| Compound | Space group | System | Method | Calculated energy gap [eV] |
|---|---|---|---|---|
| HgCd2Se2Te | Cm | (010)-oriented surface, d_slab = 4.4 Å | HISS | 2.76 |